First-principles data

Si₂=N• dangling bond with added F near the polar-face Si3N4/Al0.25Ga0.75N interface, a-Si3N4/Al0.25Ga0.75N(000-1) N-face, interface 2, 1.8 Å into the a-Si3N4 | TASK (remark: one site in one model; one charge is only metastable; a lower structure may be missing; a nearby site is lower; a lower state of another sort isn't counted; the same calculation in HSE06 missed its lab check) | defect transition level (0/-1) above E_V of Al0.25Ga0.75N: 3.84 eV
Ga dangling bond with three N back-bonds and added OH near the SiO2 interface on the polar faces of Al0.25Ga0.75N, depth 0.6 Å in Al0.25Ga0.75N from interface 1 between metal-polar (0001) Al0.25Ga0.75N and SiO2 | HISS (remark: one site in one model; a lower structure may be missing; the passivant also bonds to other atoms; the same calculation in HSE06 missed its lab check) | defect transition level (+2/0) above E_V of Al0.25Ga0.75N: 0.42 eV
interstitial H near the interface of Al2O3 on Al0.25Ga0.75N(0001), 5.0 Å into the Al0.25Ga0.75N from interface 2, the N face, (000-1), of Al0.25Ga0.75N against Al2O3, bonded to 1 N at charge +1, bonded to 2 Al + 1 Ga at charge -1 | HSE06 (remark: one site in one model; one charge is only metastable; this method missed its lab check) | defect transition level (+1/0) above E_V of Al0.25Ga0.75N: 4.43 eV | energy from the +1/0 defect transition level up to the Al0.25Ga0.75N CBM: -0.71 eV | +1/0 trap level above the valence band edge of amorphous Al2O3: 5.47 eV | CTL (+1/0) depth below the a-Al2O3 CBM: -0.04 eV